DFT results

## Ti3Ni3InGa2 intermetallic (#38)
MACE-MPA-0 (machine-learned potential) results
formation energy per atom: -0.4 eV/atom

## SrRuRhSi2 (I-4m2)
GGA-PBEsol results
formation energy per atom: -0.8 eV/atom

## hafnium zirconium tin sulfide HfZrSnS6 (#8)
vdW-DF3-opt1 results
formation energy per atom: -1.3 eV/atom

## niobium molybdenum carbide Nb7MoC4 (#156)
PET-MAD-S 1.6 (machine-learned potential) results
formation energy per atom: -0.6 eV/atom